Simulation summary

rev-vdW-DF2 predicts that the Ti-Au-Zn compound TiAuZn₂ in F4̄3m has a density of states N(E) averaged over approximately EF ± 0.2 eV of 0.494 states/eV per atom and a mean Fermi speed of 4.019 10⁵ m/s.